Calculated properties

With r2SCAN, we obtain for a neutral Ag-on-Mg antisite (Ag_Mg) (site 2 of 3) in Mg5LaAg4 (space group P4/mmm, No. 123) (40-atom host supercell, chemical potentials taken from the elemental phases) a defect formation enthalpy ΔH_f of 0.08 eV.
Calculations on neutral interstitial Te (Te_i) in TiSn3S6Te2 (space group P3m1, No. 156) (36-atom host supercell, chemical potentials taken from the elemental phases) with PET-OMat-S (machine-learned potential) (remark: doubtful: it includes the strain energy of another functional's geometry) yield a defect formation enthalpy ΔH_f of 1.82 eV.
Calculations on a neutral Zr-site vacancy (V_Zr) (15-fold site) in MgZr3N (space group Cmcm, No. 63) (30-atom host supercell, chemical potentials taken from the elemental phases) with PBEsol yield a defect formation enthalpy ΔH_f of 3.58 eV.
With r²SCAN+D3(BJ), we obtain for a neutral Nb-site vacancy (V_Nb) in Sr2NbO4 (space group I4/mmm, No. 139) (35-atom host supercell, chemical potentials taken from the elemental phases) a defect formation enthalpy ΔH_f of 0.74 eV.
Calculations on a neutral Nb-on-Hg antisite (Nb_Hg) in Hg2NbF6 (space group P-31m, No. 162) (27-atom host supercell, chemical potentials taken from the elemental phases) with r²SCAN+SOC (remark: doubtful: it includes the strain energy of another functional's geometry) yield a defect formation enthalpy ΔH_f of 2.41 eV.
Calculations on neutral interstitial O (O_i) in ordered Cd0.5Zn0.5Se0.25Te0.75 (space group Pm, No. 6) (32-atom host supercell, chemical potentials taken from the elemental phases) with PBEsol yield a defect formation enthalpy ΔH_f of -0.37 eV.
With MACE-MPA-0 (machine-learned potential), we obtain for a neutral Te-site vacancy (V_Te) (site 1 of 3) in ordered Hg0.8Zn0.2Se0.4Te0.6 (space group Imm2, No. 44) (30-atom host supercell, chemical potentials taken from the elemental phases) a defect formation enthalpy ΔH_f of 1.75 eV.
With HSE06, we obtain for a neutral O-site vacancy (V_O) (site 2 of 5) in Y3WO7 (space group C2221, No. 20) (44-atom host supercell, chemical potentials taken from the elemental phases) (remark: doubtful: it includes the strain energy of another functional's geometry) a defect formation enthalpy ΔH_f of 1.75 eV.